Crystal	Case	Functional	Average distance between the defect H and its 2 neighbouring Ge atoms in a supercell of 64 lattice sites sampled at a single k-point [angstrom]
Ge-I	H in an interstitial position, at the measured lattice, charge +1, D3d symmetry	RPBE	1.655